Compound	System	Functional	Remark	Result
hydroxylated monoclinic HfO2(-111), with 2.3 terminal OH and 2.3 bridging OH per nm²	O atom (in C5CrO5; bonded to C, and to Hf of the surface; one of 2 alike) of the adsorbed product of the step Cr(CO)6 → Cr(CO)5* + CO, coverage 0.76 per nm²	PBEsol ΔSCF on r2SCAN+rVV10 geometries	its lab check passed, but had no case like this; the product may have lower forms; less sure, as electrons probably drifted into a level that the hole pulls down	O 1s binding energy (referenced to the vacuum level of the adsorbate-free surface, calibrated to one measured line) 538.50 eV; O 1s CLS relative to the substrate component 3.15 eV
hydroxylated monoclinic ZrO2 (001) facet with 7.5 μ-OH groups per nm²	surface O atom (bonded to 2 Zr, and to Al of the adsorbate; 0.1 Å below the adsorbate-free surface's top heavy atom) beside the adsorbed product of the step O-H* + AlEt3 → O-AlEt2* + C2H6, coverage 0.93 per nm²	r2SCAN ΔSCF on r2SCAN+rVV10 geometries	its lab check passed, but had no case like this; the product may have lower forms	O 1s binding energy (referenced to the vacuum level of the adsorbate-free surface, calibrated to one measured line) 534.72 eV; O 1s CLS relative to the substrate component -0.30 eV; O 1s core-level shift excluding final-state screening, relative to the same line of the substrate -0.72 eV; final-state term of ΔEB(O 1s) relative to the substrate peak 0.42 eV
clean Pt(111)	O atom (in C5MoO5; bonded to C; O-C 1.16 Å; one of 3 alike) of reacted Mo(CO)6 (split into C5MoO5 (on Pt) and CO (on Pt)), coverage 0.94 per nm²	RPBE ΔSCF on r2SCAN+rVV10 geometries	its lab check passed, but had no case like this; other products may be lower	O 1s core-level binding energy (CLBE, Fermi-level reference, aligned to one measured peak) 530.99 eV
hydroxyl-covered wurtzite-type ZnO(0001) bearing 5.6 bridge-bonded OH groups per square nanometer	surface O atom (bonded to H and Zn, and to Zn of the adsorbate; donating an H bond to O; 0.6 Å above the adsorbate-free surface's top heavy atom) beside the adsorbed product of the step O-ZnEt* + H2O2 → O-Zn(OEt)* + H2O (earlier: ZnEt2 binds at O-H and loses Et as C2H6), coverage 0.92 per nm²	r2SCAN ΔSCF on r2SCAN+rVV10 geometries	its lab check passed, but had no case like this; the slab has an unscreened polarization field; the slab's own field lowers the top's lines by roughly 0.2 eV against the substrate's; the product may have lower forms	O 1s binding energy (referenced to the vacuum level of the adsorbate-free surface, calibrated to one measured line) 534.35 eV; O 1s CLS relative to the substrate component 1.08 eV; O 1s core-level shift excluding final-state screening, relative to the same line of the substrate -0.04 eV